{"compound": "Ni2LiSi", "space_group": "Fm-3m, No. 225", "method": "r2SCAN with the coupling to phonons", "r2SCAN Sommerfeld coefficient [mJ/(mol K²)]": 6.47}